Within derived from HSE06, and from a hydrogen-like model (on r2SCAN+rVV10's band mass), and from the study of a defect (r2SCAN+rVV10, against HSE06's band edges), Cl on Se's site in Y4As2Se3 (P-3m1) is found to have a formation energy of ionized Cl with the Fermi level at the conduction band minimum of -0.24 eV.